Relaxed structures from a DFT study of the etch step *RuO3 + *O → RuO4(g) (the Ru is an adatom, and takes O from the terrace) on Ru(0001) with 4.0 O per nm² on its terrace

They can include metastable forms and reference structures, such as a clean host or a free molecule. Learned potentials proposed many of the starting structures, and made any amorphous part.

A slab (O7Ru65), relaxed in r2SCAN+rVV10 with the first 32 atoms held:
72
Lattice="10.788 0 0 -5.394 9.3427 0 0 0 22.5" pbc="T T F"
Ru 0 1.557 6
Ru 2.697 1.557 6
Ru 5.394 1.557 6
Ru 8.091 1.557 6
Ru -1.348 3.893 6
Ru 1.349 3.893 6
Ru 4.046 3.893 6
Ru 6.743 3.893 6
Ru -2.697 6.229 6
Ru 0 6.229 6
Ru 2.697 6.229 6
Ru 5.394 6.229 6
Ru -4.045 8.564 6
Ru -1.348 8.564 6
Ru 1.349 8.564 6
Ru 4.046 8.564 6
Ru 1.349 0.779 8.126
Ru 4.045 0.779 8.126
Ru 6.743 0.779 8.126
Ru 9.44 0.779 8.126
Ru 0 3.114 8.126
Ru 2.697 3.114 8.126
Ru 5.394 3.114 8.126
Ru 8.091 3.114 8.126
Ru -1.348 5.45 8.126
Ru 1.349 5.45 8.126
Ru 4.046 5.45 8.126
Ru 6.743 5.45 8.126
Ru -2.697 7.786 8.126
Ru 0 7.786 8.126
Ru 2.697 7.786 8.126
Ru 5.394 7.786 8.126
Ru 2.71 1.577 10.237
Ru 5.384 1.57 10.232
Ru 1.344 3.891 10.245
Ru 6.726 3.901 10.241
Ru -2.707 6.212 10.242
Ru 1.355 8.56 10.238
Ru 4.042 8.569 10.226
Ru 8.105 1.547 10.257
Ru -0.019 1.575 10.265
Ru -1.339 3.889 10.273
Ru 4.039 3.867 10.265
Ru 0.004 6.223 10.259
Ru 2.678 6.235 10.262
Ru 5.419 6.231 10.291
Ru -4.055 8.546 10.265
Ru -1.357 8.563 10.261
Ru 1.434 0.738 12.296
Ru 6.685 0.757 12.268
Ru 8.124 3.033 12.345
Ru 5.366 3.082 12.333
Ru 4.059 5.443 12.277
Ru -1.327 5.468 12.349
Ru 0.076 7.823 12.277
Ru 2.63 7.777 12.338
Ru 4.022 0.729 12.355
Ru 9.422 0.839 12.354
Ru -0.126 3.062 12.411
Ru 2.825 3.073 12.397
Ru 6.704 5.498 12.414
Ru 1.334 5.586 12.383
Ru 5.398 7.752 12.354
Ru -2.728 7.882 12.417
O 6.745 3.799 13.54
O 4.015 8.567 13.514
O -2.625 6.25 13.577
O 2.702 0.089 13.742
Ru 1.351 3.906 14.335
O -0.197 2.996 14.416
O 2.937 3.056 14.384
O 1.324 5.704 14.389

A slab (O7Ru65), relaxed in r2SCAN+rVV10 with the first 32 atoms held:
72
Lattice="10.788 0 0 -5.394 9.3427 0 0 0 22.5" pbc="T T F"
Ru 0 1.557 6
Ru 2.697 1.557 6
Ru 5.394 1.557 6
Ru 8.091 1.557 6
Ru -1.348 3.893 6
Ru 1.349 3.893 6
Ru 4.046 3.893 6
Ru 6.743 3.893 6
Ru -2.697 6.229 6
Ru 0 6.229 6
Ru 2.697 6.229 6
Ru 5.394 6.229 6
Ru -4.045 8.564 6
Ru -1.348 8.564 6
Ru 1.349 8.564 6
Ru 4.046 8.564 6
Ru 1.349 0.779 8.126
Ru 4.045 0.779 8.126
Ru 6.743 0.779 8.126
Ru 9.44 0.779 8.126
Ru 0 3.114 8.126
Ru 2.697 3.114 8.126
Ru 5.394 3.114 8.126
Ru 8.091 3.114 8.126
Ru -1.348 5.45 8.126
Ru 1.349 5.45 8.126
Ru 4.046 5.45 8.126
Ru 6.743 5.45 8.126
Ru -2.697 7.786 8.126
Ru 0 7.786 8.126
Ru 2.697 7.786 8.126
Ru 5.394 7.786 8.126
Ru 2.704 1.561 10.221
Ru 1.35 3.876 10.237
Ru 6.737 3.903 10.222
Ru -2.709 6.226 10.233
Ru -0.008 6.233 10.243
Ru 1.36 8.554 10.248
Ru 4.059 8.57 10.212
Ru -0.014 1.552 10.266
Ru 5.369 1.562 10.27
Ru 8.101 1.552 10.275
Ru -1.36 3.897 10.258
Ru 4.041 3.888 10.266
Ru 2.69 6.241 10.251
Ru 5.4 6.228 10.286
Ru -4.039 8.562 10.282
Ru -1.356 8.571 10.275
Ru 1.336 0.751 12.348
Ru 6.677 0.787 12.282
Ru -0.082 3.134 12.292
Ru 2.711 3.14 12.347
Ru 5.39 3.109 12.327
Ru 1.289 5.372 12.292
Ru -2.688 7.8 12.349
Ru 0.1 7.811 12.347
Ru 5.446 7.777 12.342
Ru 4.137 0.723 12.368
Ru 9.467 0.856 12.361
Ru 8.159 3.035 12.371
Ru -1.282 5.424 12.359
Ru 4.019 5.432 12.354
Ru 6.705 5.483 12.413
Ru 2.647 7.807 12.386
O 2.732 1.53 13.506
O 6.76 3.802 13.548
O 4.124 8.609 13.528
O -2.61 6.256 13.56
O 1.405 7.697 14.022
O 3.739 5.479 14.309
Ru 1.989 5.93 14.544
O 0.991 5.217 15.681

A slab (O7Ru65), relaxed in r2SCAN+rVV10 with the first 32 atoms held:
72
Lattice="10.788 0 0 -5.394 9.3427 0 0 0 22.5" pbc="T T F"
Ru 0 1.557 6
Ru 2.697 1.557 6
Ru 5.394 1.557 6
Ru 8.091 1.557 6
Ru -1.348 3.893 6
Ru 1.349 3.893 6
Ru 4.046 3.893 6
Ru 6.743 3.893 6
Ru -2.697 6.229 6
Ru 0 6.229 6
Ru 2.697 6.229 6
Ru 5.394 6.229 6
Ru -4.045 8.564 6
Ru -1.348 8.564 6
Ru 1.349 8.564 6
Ru 4.046 8.564 6
Ru 1.349 0.779 8.126
Ru 4.045 0.779 8.126
Ru 6.743 0.779 8.126
Ru 9.44 0.779 8.126
Ru 0 3.114 8.126
Ru 2.697 3.114 8.126
Ru 5.394 3.114 8.126
Ru 8.091 3.114 8.126
Ru -1.348 5.45 8.126
Ru 1.349 5.45 8.126
Ru 4.046 5.45 8.126
Ru 6.743 5.45 8.126
Ru -2.697 7.786 8.126
Ru 0 7.786 8.126
Ru 2.697 7.786 8.126
Ru 5.394 7.786 8.126
Ru 5.397 1.558 10.246
Ru 8.099 1.56 10.221
Ru 1.349 3.892 10.242
Ru 5.406 6.225 10.241
Ru 1.338 8.582 10.243
Ru -0.014 1.571 10.266
Ru 2.702 1.572 10.26
Ru -1.348 3.892 10.274
Ru 4.026 3.888 10.276
Ru 6.744 3.909 10.253
Ru -2.71 6.218 10.259
Ru 0.004 6.226 10.256
Ru 2.678 6.218 10.254
Ru -4.057 8.565 10.252
Ru -1.339 8.574 10.255
Ru 4.054 8.582 10.278
Ru 5.35 3.078 12.344
Ru -1.387 5.507 12.294
Ru 4.011 5.46 12.325
Ru -2.657 7.837 12.349
Ru 0.028 7.789 12.286
Ru 2.658 7.79 12.27
Ru 1.33 0.687 12.357
Ru 6.658 0.711 12.351
Ru 9.543 0.703 12.364
Ru 4.08 0.751 12.381
Ru -0.102 3.078 12.374
Ru 2.812 3.087 12.403
Ru 8.092 3.158 12.379
Ru 6.779 5.466 12.415
Ru 1.343 5.575 12.375
Ru 5.358 7.841 12.356
O 8.102 1.45 13.479
O 5.322 6.296 13.55
O 6.662 3.842 13.597
O 2.701 0.03 13.681
Ru 1.33 3.904 14.327
O -0.22 2.992 14.368
O 2.893 3.018 14.395
O 1.315 5.708 14.379

A slab (O3Ru64), relaxed in r2SCAN+rVV10 with the first 32 atoms held:
67
Lattice="10.788 0 0 -5.394 9.3427 0 0 0 22.5" pbc="T T F"
Ru 0 1.557 6
Ru 2.697 1.557 6
Ru 5.394 1.557 6
Ru 8.091 1.557 6
Ru -1.348 3.893 6
Ru 1.349 3.893 6
Ru 4.046 3.893 6
Ru 6.743 3.893 6
Ru -2.697 6.229 6
Ru 0 6.229 6
Ru 2.697 6.229 6
Ru 5.394 6.229 6
Ru -4.045 8.564 6
Ru -1.348 8.564 6
Ru 1.349 8.564 6
Ru 4.046 8.564 6
Ru 1.349 0.779 8.126
Ru 4.045 0.779 8.126
Ru 6.743 0.779 8.126
Ru 9.44 0.779 8.126
Ru 0 3.114 8.126
Ru 2.697 3.114 8.126
Ru 5.394 3.114 8.126
Ru 8.091 3.114 8.126
Ru -1.348 5.45 8.126
Ru 1.349 5.45 8.126
Ru 4.046 5.45 8.126
Ru 6.743 5.45 8.126
Ru -2.697 7.786 8.126
Ru 0 7.786 8.126
Ru 2.697 7.786 8.126
Ru 5.394 7.786 8.126
Ru 8.09 1.567 10.226
Ru 1.353 3.897 10.245
Ru 6.755 3.903 10.247
Ru 5.398 6.228 10.229
Ru -1.345 8.571 10.248
Ru -0.005 1.549 10.257
Ru 5.395 1.549 10.276
Ru 2.696 1.56 10.251
Ru -1.363 3.889 10.264
Ru 4.038 3.902 10.274
Ru -2.71 6.221 10.265
Ru -0.002 6.231 10.251
Ru 2.69 6.217 10.26
Ru -4.057 8.569 10.256
Ru 1.333 8.568 10.26
Ru 4.057 8.574 10.282
Ru 1.313 0.763 12.305
Ru 4.062 0.789 12.308
Ru 0.01 3.143 12.288
Ru 2.711 3.127 12.306
Ru 1.345 5.437 12.304
Ru -1.348 5.456 12.3
Ru -2.672 7.785 12.287
Ru -0.015 7.792 12.304
Ru 2.646 7.759 12.282
Ru 6.667 0.702 12.363
Ru 9.516 0.731 12.366
Ru 5.309 3.068 12.373
Ru 8.111 3.151 12.414
Ru 3.938 5.428 12.362
Ru 6.781 5.453 12.413
Ru 5.39 7.883 12.366
O 8.103 1.453 13.513
O 5.304 6.299 13.513
O 6.639 3.839 13.593

A slab (O7Ru65), relaxed in r2SCAN+rVV10 with the first 32 atoms held:
72
Lattice="10.788 0 0 -5.394 9.3427 0 0 0 22.5" pbc="T T F"
Ru 0 1.557 6
Ru 2.697 1.557 6
Ru 5.394 1.557 6
Ru 8.091 1.557 6
Ru -1.348 3.893 6
Ru 1.349 3.893 6
Ru 4.046 3.893 6
Ru 6.743 3.893 6
Ru -2.697 6.229 6
Ru 0 6.229 6
Ru 2.697 6.229 6
Ru 5.394 6.229 6
Ru -4.045 8.564 6
Ru -1.348 8.564 6
Ru 1.349 8.564 6
Ru 4.046 8.564 6
Ru 1.349 0.779 8.126
Ru 4.045 0.779 8.126
Ru 6.743 0.779 8.126
Ru 9.44 0.779 8.126
Ru 0 3.114 8.126
Ru 2.697 3.114 8.126
Ru 5.394 3.114 8.126
Ru 8.091 3.114 8.126
Ru -1.348 5.45 8.126
Ru 1.349 5.45 8.126
Ru 4.046 5.45 8.126
Ru 6.743 5.45 8.126
Ru -2.697 7.786 8.126
Ru 0 7.786 8.126
Ru 2.697 7.786 8.126
Ru 5.394 7.786 8.126
Ru 0.003 1.568 10.244
Ru 1.344 3.875 10.242
Ru 6.737 3.893 10.235
Ru 2.724 6.25 10.219
Ru -0.026 6.25 10.23
Ru 1.343 8.545 10.242
Ru -1.35 8.555 10.228
Ru 2.692 1.564 10.267
Ru 5.378 1.573 10.267
Ru 8.102 1.578 10.251
Ru -1.355 3.886 10.256
Ru 4.049 3.891 10.261
Ru -2.711 6.241 10.291
Ru 5.403 6.239 10.277
Ru -4.042 8.558 10.259
Ru 4.051 8.556 10.263
Ru 1.35 5.596 12.24
Ru 6.783 0.748 12.272
Ru 1.322 0.848 12.346
Ru 9.368 0.803 12.285
Ru -1.272 5.415 12.348
Ru 0.03 7.776 12.341
Ru 2.716 7.818 12.298
Ru 4.092 0.846 12.365
Ru 5.321 3.039 12.362
Ru 8.153 3.04 12.355
Ru 3.97 5.483 12.379
Ru 6.751 5.494 12.357
Ru -2.674 7.719 12.406
Ru 5.296 7.716 12.372
Ru -0.058 3.079 12.49
Ru 2.732 3.066 12.464
O 6.742 3.876 13.468
O -4.138 8.564 13.504
O -1.272 8.631 13.564
O 1.343 2.598 13.921
O 3.339 4.366 13.94
O -0.621 4.388 13.971
Ru 1.358 4.577 14.427
O 1.393 5.641 15.705

A slab (O7Ru65), relaxed in r2SCAN+rVV10 with the first 32 atoms held:
72
Lattice="10.788 0 0 -5.394 9.3427 0 0 0 22.5" pbc="T T F"
Ru 0 1.557 6
Ru 2.697 1.557 6
Ru 5.394 1.557 6
Ru 8.091 1.557 6
Ru -1.348 3.893 6
Ru 1.349 3.893 6
Ru 4.046 3.893 6
Ru 6.743 3.893 6
Ru -2.697 6.229 6
Ru 0 6.229 6
Ru 2.697 6.229 6
Ru 5.394 6.229 6
Ru -4.045 8.564 6
Ru -1.348 8.564 6
Ru 1.349 8.564 6
Ru 4.046 8.564 6
Ru 1.349 0.779 8.126
Ru 4.045 0.779 8.126
Ru 6.743 0.779 8.126
Ru 9.44 0.779 8.126
Ru 0 3.114 8.126
Ru 2.697 3.114 8.126
Ru 5.394 3.114 8.126
Ru 8.091 3.114 8.126
Ru -1.348 5.45 8.126
Ru 1.349 5.45 8.126
Ru 4.046 5.45 8.126
Ru 6.743 5.45 8.126
Ru -2.697 7.786 8.126
Ru 0 7.786 8.126
Ru 2.697 7.786 8.126
Ru 5.394 7.786 8.126
Ru 2.702 1.561 10.225
Ru 1.344 3.873 10.242
Ru 4.048 3.885 10.247
Ru 6.731 3.903 10.246
Ru -2.719 6.237 10.235
Ru -0.041 6.245 10.243
Ru 2.714 6.251 10.244
Ru 1.357 8.553 10.245
Ru 4.039 8.57 10.22
Ru -0.005 1.558 10.254
Ru 5.37 1.574 10.25
Ru 8.115 1.557 10.266
Ru -1.347 3.904 10.27
Ru 5.406 6.234 10.295
Ru -4.048 8.561 10.292
Ru -1.361 8.568 10.263
Ru 1.413 0.815 12.308
Ru 4.073 0.756 12.297
Ru 6.694 0.762 12.27
Ru 5.341 3.06 12.349
Ru 3.98 5.391 12.337
Ru 1.339 5.569 12.257
Ru 0.052 7.826 12.289
Ru 2.624 7.765 12.348
Ru 9.419 0.852 12.363
Ru 8.14 3.024 12.352
Ru -1.262 5.422 12.446
Ru 6.707 5.492 12.406
Ru 5.414 7.754 12.358
Ru -2.712 7.88 12.37
Ru -0.082 3.12 12.454
Ru 2.779 3.082 12.452
O 6.743 3.798 13.514
O 4.022 8.58 13.498
O -2.668 6.343 13.559
O 1.372 2.479 13.827
O -0.597 4.291 14.022
O 3.371 4.319 13.963
Ru 1.381 4.462 14.425
O 1.421 5.505 15.721

A slab (O7Ru65), relaxed in r2SCAN+rVV10 with the first 32 atoms held:
72
Lattice="10.788 0 0 -5.394 9.3427 0 0 0 22.5" pbc="T T F"
Ru 0 1.557 6
Ru 2.697 1.557 6
Ru 5.394 1.557 6
Ru 8.091 1.557 6
Ru -1.348 3.893 6
Ru 1.349 3.893 6
Ru 4.046 3.893 6
Ru 6.743 3.893 6
Ru -2.697 6.229 6
Ru 0 6.229 6
Ru 2.697 6.229 6
Ru 5.394 6.229 6
Ru -4.045 8.564 6
Ru -1.348 8.564 6
Ru 1.349 8.564 6
Ru 4.046 8.564 6
Ru 1.349 0.779 8.126
Ru 4.045 0.779 8.126
Ru 6.743 0.779 8.126
Ru 9.44 0.779 8.126
Ru 0 3.114 8.126
Ru 2.697 3.114 8.126
Ru 5.394 3.114 8.126
Ru 8.091 3.114 8.126
Ru -1.348 5.45 8.126
Ru 1.349 5.45 8.126
Ru 4.046 5.45 8.126
Ru 6.743 5.45 8.126
Ru -2.697 7.786 8.126
Ru 0 7.786 8.126
Ru 2.697 7.786 8.126
Ru 5.394 7.786 8.126
Ru 8.097 1.55 10.233
Ru 5.384 1.558 10.241
Ru 1.347 3.883 10.232
Ru 4.049 3.913 10.239
Ru -2.711 6.235 10.229
Ru -0.047 6.236 10.249
Ru 2.724 6.238 10.239
Ru -0.002 1.551 10.261
Ru 2.697 1.551 10.252
Ru -1.345 3.92 10.261
Ru 6.736 3.906 10.296
Ru 5.4 6.229 10.26
Ru -4.043 8.571 10.275
Ru -1.363 8.573 10.278
Ru 1.353 8.58 10.254
Ru 4.035 8.575 10.256
Ru 1.361 0.756 12.337
Ru 8.113 3.119 12.335
Ru 1.343 5.566 12.253
Ru 0.05 7.793 12.284
Ru 2.678 7.775 12.288
Ru 5.33 7.821 12.291
Ru 3.994 0.726 12.36
Ru 6.746 0.712 12.4
Ru 9.484 0.727 12.357
Ru -0.005 3.146 12.426
Ru 2.702 3.132 12.407
Ru 5.377 3.188 12.362
Ru -1.28 5.388 12.416
Ru 4.034 5.417 12.371
Ru 6.679 5.4 12.362
Ru -2.702 7.877 12.368
O 5.319 1.581 13.531
O 8.161 1.561 13.548
O -2.751 6.278 13.5
O 1.366 2.45 13.84
O 3.39 4.278 13.948
O -0.621 4.257 14.001
Ru 1.378 4.411 14.404
O 1.417 5.412 15.734
